DFT results

ωB97M-V/SMD//B3LYP-D4 run on the second intermediate in the aqueous cleavage of the Si-N bond of Si(NH2)3-NH2 (a cluster model of silicon nitride) by H3PO4, 3 further explicit waters, etchant at 1 mol/L, associative path; at this point: adduct finished: Si-N Wiberg bond order (bond to the leaving group) = 0.46, intrinsic atomic orbital charge on the central Si = 1.74 e, intrinsic atomic orbital charge on the leaving N = -0.77 e, Si-O Wiberg bond order (new bond) = 0.63
scalar-relativistic r2SCAN run on neutral F atom interacting with a neutral Ir atom in vacuum, lowest electronic state found, the interaction energy over the bare nuclei's repulsion (remark: not checked against measurements; lacks spin-orbit coupling, which matters here) finished: screening function (1.4 Å apart) = 0.000261, screening function (1.5 Å apart) = -0.000210, screening function (1.6 Å apart) = -0.000492
DFT-r2SCAN run on wurtzite-structure Al0.75Sc0.25N with 8.33% of its cation sites occupied by Y, (0001) film at +3% biaxial strain, one quasi-random Al32Sc12Y4N48 cell (remark: the same calculation in r2SCAN+rVV10 missed its lab check) finished: optical permittivity perpendicular to c = 5.08, optical permittivity along c = 5.32
ωB97M-V//ωB97X-D3(BJ) run on gas-phase dissociative electron attachment e⁻ + Mo(allyl)(CO)2 → Mo(CO)2 + allyl⁻ (remark: not checked against measurements; a ground state's spin is unsure) finished: thermochemical threshold energy at 0 K = 2.50 eV
r2SCAN+rVV10//rev-vdW-DF2 run on CH3CHCH* dissociation into CH3CCH* and H* on the Si-terminated C49-TiSi2(021) surface (a < c < b) (remark: not checked against measurements) finished: reaction energy (each species adsorbed separately) = 0.19 eV
rev-vdW-DF2 run on H at a subsurface interstitial site of Pt(111), 2.1 H atoms/nm², most stable site up to 2.15 Å deep (remark: this method missed its lab check on pure metals) finished: absorption energy (H taken from gaseous ½ H2, negative if exothermic) = 0.35 eV, energy relative to H on the surface = 0.85 eV
LAK on r2SCAN geometries run on amorphous oxide with a metal composition of In:Ga:Zn = 2:1:2, In atom (neighbours O at 2.08, 2.13, 2.25 and 2.35 Å; nearest metal Zn at 3.19 Å; 2.1 Å from the defect) with the most spin in its sphere at an O vacancy (charge +1; the missing O was bonded to 3 In; nearest metals In at 2.1 Å, In at 2.2 Å, In at 2.6 Å, In at 3.3 Å and Zn at 3.5 Å) (remark: a learned potential made the glass; this form is never the stable one in HSE06) finished: net s spin on the atom (in its PAW sphere) = 0.108 electrons, net p spin on the atom (in its PAW sphere) = 0.087 electrons, net d spin on the atom (in its PAW sphere) = 0.004 electrons
r2SCAN+rVV10 run on bare amorphous Al2O3, Cl atom (in Cl3Ti; bonded to Ti, and to Al of the surface) of reacted TiCl4 (split into Cl3Ti (on Al and O) and Cl (on Al)), coverage 0.90 per nm² (remark: one small patch, and a learned potential made the glass; other products may be lower) finished: bond length Cl-Ti = 2.43 Å, bond length Cl-Al (to the surface) = 2.26 Å, height above the adsorbate-free surface's top heavy atom = 1.9 Å